At the DFT (PBEsol) level, calcium vanadium manganese phosphide (CaVMnP2) (I-4m2, #119) shows a lowest q = 0 optical phonon frequency ν_opt (minus sign if imaginary) of 160.3 cm⁻¹. According to SevenNet-l3i5 (machine-learned potential), the V-Pd-Au compound VPd2Au (P4/mmm, #123) has a lowest q = 0 optical phonon frequency ν_opt (minus sign if imaginary) of 66.96 cm⁻¹. At the hybrid DFT (HSE06) level, high-pressure clinoenstatite (MgSiO3) (C2/c) (-2.25% biaxial strain in the (001) plane) shows a lowest q = 0 optical phonon frequency ν_opt (minus sign if imaginary) of 170.0 cm⁻¹. At the PBEsol+D3(BJ)-ATM level, LiTaIrAl (F-43m) shows a lowest q = 0 optical phonon frequency ν_opt (minus sign if imaginary) of 181.2 cm⁻¹ and a ne − no of 0.000. According to DFT (r2SCAN), tantalum nitride (Ta3N5) (Cmcm, #63) (+0.75% equibiaxial strain in (010)) has a lowest q = 0 optical phonon frequency ν_opt (minus sign if imaginary) of 86.22 cm⁻¹, a lattice thermal conductivity at 300 K, averaged over x, y and z of 12.21 W m-1 K-1 and a direction-averaged lattice contribution to the thermal conductivity at 300 K with every element isotopically pure of 12.21 W m-1 K-1. According to BEEF-vdW, Y2Si2S7 (C2/m) has a lowest q = 0 optical phonon frequency ν_opt (minus sign if imaginary) of -161.0 cm⁻¹. According to SevenNet-0 (machine-learned potential), cadmium iron silicide (Cd2Fe3Si) (R-3m, #166) (+1.6% equibiaxial strain in (0001)) has a lowest q = 0 optical phonon frequency ν_opt (minus sign if imaginary) of 86.72 cm⁻¹. At the hybrid DFT (HSE06) level, the V-Rh-Sn compound VRhSn (F-43m, #216) (with the lattice vectors of TaRhSn) shows a lowest q = 0 optical phonon frequency ν_opt (minus sign if imaginary) of 173.7 cm⁻¹. According to DFT (r2SCAN), In3Ga2B2P7 (R3m, #160) has a lowest q = 0 optical phonon frequency ν_opt (minus sign if imaginary) of 39.33 cm⁻¹. At the DFT (r2SCAN) level, SnPb3STeSe2 (Pmm2, #25) (uniaxially strained by +2% along [100]) shows a lowest q = 0 optical phonon frequency ν_opt (minus sign if imaginary) of -54.89 cm⁻¹. At the DFT (PBEsol) level, Sr3Sc2Ag2O5Se2 (I4/mmm, #139) shows a lowest q = 0 optical phonon frequency ν_opt (minus sign if imaginary) of -42.86 cm⁻¹. At the DFT (LDA) level, copper gallium nitride (Cu6Ga2N) (Fm-3m, #225) shows a lowest q = 0 optical phonon frequency ν_opt (minus sign if imaginary) of 81.55 cm⁻¹. According to DFT (PBEsol), lanthanum iron germanide (LaFeGe) (I41md, #109) (remark: not the ground state) has a lowest q = 0 optical phonon frequency ν_opt (minus sign if imaginary) of 66.46 cm⁻¹. According to hybrid DFT (HSE06), platinum telluride (PtTe5) (P2/m, #10) (under +3.38% shear between [010] and [100]) has a lowest q = 0 optical phonon frequency ν_opt (minus sign if imaginary) of 23.86 cm⁻¹. At the DFT (r2SCAN) level, rubidium potassium indium bromide (Rb2KInBr4) (P2/m, #10) (uniaxially strained by +1% along [001]) shows a lowest q = 0 optical phonon frequency ν_opt (minus sign if imaginary) of 25.17 cm⁻¹, an orientationally averaged electronic relative permittivity εr,∞ of 2.930 and a zero-frequency electronic refractive index (directional average) of 1.712. At the rVV10 level, Sb2SnSe5 (P1, #1) (-1.6% equibiaxial strain in (001)) shows a lowest q = 0 optical phonon frequency ν_opt (minus sign if imaginary) of 34.53 cm⁻¹. At the DFT (PBEsol) level, ordered Mg0.25Hg0.75Te (P3m1, #156) shows a lowest q = 0 optical phonon frequency ν_opt (minus sign if imaginary) of 17.99 cm⁻¹. According to DFT (r2SCAN), rubidium sodium zinc fluoride (RbNaZnF6) (P312, #149) (with the lattice vectors of RbNaHgF6) (remark: doubtful: a missing or small moment may come from starting with too little spin, or none) has a lowest q = 0 optical phonon frequency ν_opt (minus sign if imaginary) of 45.80 cm⁻¹. According to PET-OMAD-S (machine-learned potential), strontium mercury germanide (SrHg2Ge2) (I4/mmm, #139) (with the lattice vectors of SrHg2In2) has a lowest q = 0 optical phonon frequency ν_opt (minus sign if imaginary) of -47.18 cm⁻¹. According to PET-OMAD-S (machine-learned potential), Nb6C3N2 (C2/m) has a lowest q = 0 optical phonon frequency ν_opt (minus sign if imaginary) of 166.7 cm⁻¹. According to MACE-MPA-0 (machine-learned potential), ordered Mg0.5Zn0.5Sc (P4mm, #99) has a lowest q = 0 optical phonon frequency ν_opt (minus sign if imaginary) of 115.5 cm⁻¹. At the HISS+SOC level, the V-Zn-Al compound VZn2Al (P4/mmm, #123) (with the lattice vectors of NbZn2Al) shows a lowest q = 0 optical phonon frequency ν_opt (minus sign if imaginary) of 142.8 cm⁻¹. At the HISS level, titanium carbide (TiC) (P-6m2, #187) (with the lattice vectors of TiN) shows a lowest q = 0 optical phonon frequency ν_opt (minus sign if imaginary) of 138.9 cm⁻¹. According to DFT (PBEsol), strontium cadmium selenide (Sr2CdSe3) (Immm, #71) has a lowest q = 0 optical phonon frequency ν_opt (minus sign if imaginary) of -53.80 cm⁻¹, an orientationally averaged electronic relative permittivity εr,∞ of 7.056 and a zero-frequency electronic refractive index (directional average) of 2.656.